First-principles data

[PET-OMat-S (machine-learned potential)] beta1-Cu3Al in Fm-3m, +2% biaxial strain in the (111) plane, other dimensions held (remark: without LO-TO splitting): highest phonon wavenumber at q = 0 (without LO–TO splitting) = 280 cm-1
[DFT (PBEsol)] ordered Si0.125Ge0.875 in P-4m2, uniaxial [110] strain of -2% (remark: without LO-TO splitting): highest phonon wavenumber at q = 0 (without LO–TO splitting) = 388 cm-1